DFT results

Crystal  Symmetry  Method  Remark  Result
K4RhSbCl12  P4/mmm  r2SCAN+rVV10  -  volume 25.9 Å³/atom
monoclinic Rb2Se4SrU  P2/m  r2SCAN+rVV10  -  effective density of valence states at 300 K 8.8e+19 per cm³; distance to the next valence band of its spin 0.31 eV; distance to the valence top of the other spin 1.04 eV
La2Pd3Ge5  Ibam  r²SCAN  -  reflectance (450 nm) 49 %; reflectance (550 nm) 50 %; reflectance (633 nm) 54 %; reflectance (650 nm) 54 %
Na3Ag3MnCl8  R-3m  r2SCAN+U  -  distance to the next valence band of its spin 0.00 eV
hexagonal AlHfRh  P-62m  r²SCAN  -  mean Bader basin volume (Hf) 13.9 Å³; mean Bader basin volume (Rh) 27.1 Å³; mean Bader basin volume (Al) 9.4 Å³
cubic CrCs2F6  Fm-3m  r2SCAN+U  -  electrons per atom (filled shells, Cs 5p) 6.0; band centre from the valence band top (filled shells, Cs 5p) -5.50 eV; electrons per atom (filled shells, Cr 3d) 3.7; band centre from the valence band top (filled shells, Cr 3d) -3.20 eV; electrons per atom (filled shells, F 2p) 5.6; band centre from the valence band top (filled shells, F 2p) -2.85 eV
orthorhombic Ge3HfIr3Sc2  Amm2  r²SCAN  -  elastic constant (C11) 305 GPa; elastic constant (C12) 106 GPa; elastic constant (C13) 125 GPa; elastic constant (C22) 328 GPa; elastic constant (C23) 133 GPa; elastic constant (C33) 335 GPa
tetragonal Al2BaSi2  I4/mmm  r²SCAN  -  interband ε2 (3 eV) 26; interband ε2 (5 eV) 8.4
triclinic Co5CrO12  P-1  r2SCAN+U+rVV10  -  elastic constant (C45) -1.0 GPa; elastic constant (C46) 5.1 GPa; elastic constant (C56) 0.2 GPa
Sc5Pt2Sb  I4/mcm  r²SCAN  -  states at the Fermi level per eV per atom of its element (Sc 3d) 0.80; states at the Fermi level per eV per atom of its element (Pt 5d) 0.092; states at the Fermi level per eV per atom of its element (Sb 5s) 0.009; states at the Fermi level per eV per atom of its element (Sb 5p) 0.090
tetragonal AlCo2W  P4/mmm  r²SCAN  metallic, and in good metals electrons carry most of the heat  bulk over shear modulus 1.41; longitudinal sound speed 5.67 km/s; transverse sound speed 3.43 km/s; mean sound speed 3.79 km/s; Debye temperature 487 K; minimum lattice thermal conductivity 1.3 W/(m K)
ScMn6AlGe5  P-6m2  r²SCAN  -  field gradient Vzz (Sc) -0.36 ×10²¹ V/m²; field gradient's asymmetry (Sc) 0.13; quadrupole coupling size (Sc) 1.93 MHz; highest NQR line (Sc) 0.413 MHz; field gradient Vzz (Mn) -5.51 ×10²¹ V/m²; field gradient's asymmetry (Mn) 0.48
orthorhombic O5Ta2  Pbam  r2SCAN + spin-orbit coupling  -  valence spin splitting 0.00 meV; valence spin splitting coefficient α 0.00 eV Å; conduction spin splitting 0.00 meV; conduction spin splitting coefficient α 0.00 eV Å
Pb2MnBr6  C2/m  r2SCAN+U+rVV10  -  energy above hull 23 meV/atom; density 5.87 g/cm³; formation energy with spin-orbit coupling -1.037 eV/atom
1T-MnSe2  P-3m1  r2SCAN+rVV10  -  nearest neighbours (Mn–Se) 2.49 Å
rhombohedral Co8CuSc3  R3m  r²SCAN  -  plasma frequency 3.24 eV; rms Fermi velocity 2.41 ×10⁵ m/s; resistivity times mean free path 14.4 ×10⁻¹⁶ Ω m²; lowest plasma frequency 2.86 eV; highest plasma frequency 3.41 eV; resistivity times mean free path along best axis 13.0 ×10⁻¹⁶ Ω m²
Hg2IrF6  P42/mnm  r2SCAN+rVV10  -  magnetisation 0.066 T
Ag2CrCl6  P-1  HSE  -  computed least direct gap 0.10 eV
tetragonal Au2CaMg  P4/mmm  r²SCAN  metallic, and in good metals electrons carry most of the heat  bulk over shear modulus 2.67; longitudinal sound speed 3.37 km/s; transverse sound speed 1.68 km/s; mean sound speed 1.89 km/s; Debye temperature 205 K; minimum lattice thermal conductivity 0.50 W/(m K)
tetragonal BaGaInPt2  P4/nmm  r²SCAN  -  interband ε2 (3 eV) 8.9; interband ε2 (5 eV) 5.6
Rb3InSb2  Ibam  r2SCAN+rVV10  -  formation energy -0.56 eV/atom
monoclinic Cd3O11RbV3  P21/c  r²SCAN  -  nearest neighbours (V–O) 1.66 Å; nearest neighbours (Cd–O) 2.17 Å; nearest neighbours (Rb–O) 2.95 Å
triclinic C26H20N6  P-1  r2SCAN+rVV10  -  mean Bader charge (C) 0.23 e; mean Bader charge (H) 0.11 e; mean Bader charge (N) -1.35 e
orthorhombic C11H10Cl2N4OZn  Fdd2  r2SCAN+rVV10  -  formation energy -0.26 eV/atom